## SnGe3O4 in I4mm
rVV10 results
remark: doubtful: the cell and its end members may not have kept one structure
energy of mixing from SnO and GeO in the P4/nmm structure: 5.010 meV/atom